DFT results

We ran DD-RSH-CAM on the Li_Hf defect in 1T-HfS2 (space group P-3m1) and found that its Li–S nearest-neighbour bond length for charge -3 is 2.60 Å and its displacement of Li from the lattice site in charge state -3 is 0.02 Å.